Simulation summary

r²SCAN run on half-Heusler BiNiLu finished: mass density = 11.47 g/cm3, decomposition energy (negative if stable) = -83 meV atom⁻¹, energy of cohesion = 4.45 eV/atom
r²SCAN run on Zn2BaP2 (P-3m1) finished: mass density = 4.96 g/cm3, decomposition energy (negative if stable) = 43 meV atom⁻¹, energy of cohesion = 3.15 eV/atom